{"formula": "V_N carrying 2 extra H atoms near the Si3N4 interface with the polar faces of GaN", "case": "Si3N4/GaN interface #2 (N-polar, (000-1)), 1.4 Å on the amorphous Si3N4 side", "xc": "HISS", "remark": "one site in one model; shallow levels aren't counted; the passivant doesn't stay bonded at the defect", "equilibrium charge state with E_F = E_VBM of GaN [e]": 3, "stable charge state at the CBM of GaN [e]": 1}
{"formula": "Ge on Ga's site with added H near the interface of SiO2 on the polar faces of GaN", "case": "3.2 Å into the GaN from interface 1, the Ga face, (0001), of GaN against SiO2", "xc": "HISS", "remark": "one site in one model; shallow levels aren't counted", "equilibrium charge state with E_F = E_VBM of GaN [e]": 2, "stable charge state at the CBM of GaN [e]": 0.00}